Compound, Space group, Case, Method, Remark, DOS within ~0.4 eV of E_F [states/eV per atom]
WNbS3Te, #156, "Fe at the Nb position (Fe_Nb), 1 in 4", vdW-DF, doubtful, 0.254